DFT results

| Formula | System | Functional | Remark | Result |
|---|---|---|---|---|
| bare, unpassivated (1̄11) surface of the monoclinic polymorph of ZrO₂ | surface Zr atom (bonded to 6 O, and to N of the adsorbate; 0.9 Å below the adsorbate-free surface's top heavy atom; one of 3 alike) beside the adsorbed product of the step Hf(NMe2)4 → Hf(NMe2)3* + NMe2*, coverage 0.75 per nm² | HSE06 ΔSCF on r2SCAN+rVV10 geometries | its lab check passed, but had no case like this; the product may have lower forms; less sure for a transition metal in a compound | Zr 3d5/2 binding energy shift relative to the substrate peak -0.12 eV |
| α-cristobalite-type SiO₂(101) with a surface fluorine concentration of 4.9 × 10¹⁸ atoms m⁻² | Zr atom (bonded to 4 Cl, and to F of the surface) of intact adsorbed ZrCl4, coverage 0.61 per nm² | r2SCAN ΔSCF on r2SCAN+rVV10 geometries | not checked against measurements; less sure for a transition metal in a compound | Zr 3d5/2 core-level shift with respect to Zr bound to 4 Cl atoms in gaseous ZrCl₄ -0.58 eV; Zr 3d5/2 XPS shift due to initial-state effects, relative to Zr with 4 bonded Cl neighbors in ZrCl₄ vapor 0.00 eV; screening term in ΔE_B(Zr 3d5/2) relative to Zr bound to 4 Cl in ZrCl₄(g) -0.58 eV |